First-principles data

formula, symmetry, system, theory, result
ScAlN2 (scandium aluminum nitride), Cm, "Sr on the Sc site (site 2 of 3), 16.7% Sr", HSE06 hybrid DFT, calculated widest band gap in the vicinity of the Fermi level 2.827 eV; calculated energy gap between occupied and unoccupied states 0.455 eV; net spin magnetic moment per cell 1 Bohr magnetons; maximum local spin moment 0.493 Bohr magnetons
Cd5Mg3Se2Te6, Cm, -, HSE06 hybrid DFT, calculated widest band gap in the vicinity of the Fermi level 1.527 eV; calculated energy gap between occupied and unoccupied states 1.527 eV
BaSnHf2O6, Pmm2, -, DFT-LDA, calculated widest band gap in the vicinity of the Fermi level 3.180 eV; calculated energy gap between occupied and unoccupied states 3.180 eV
TaNbO5 (tantalum niobium oxide), P2/m, "vanadium on the Ta site, 1 in 4", DFT (PBEsol), calculated widest band gap in the vicinity of the Fermi level 1.476 eV; calculated energy gap between occupied and unoccupied states 1.476 eV